Calculated properties

## LaPt2Al2 (I4/mmm)
DFT-PBEsol results
computed energy band gap: 0.00 eV

## Mn2InGe (P4/mmm)
PBEsol+DMFT results
computed energy band gap: 0.00 eV

## Pt3S5O (R3, rhombohedral)
HSE06+D3(BJ) results
computed energy band gap: 1.54 eV

## Zn2SeCl2 (P-3m1)
HSE06+D3 results
computed energy band gap: 1.59 eV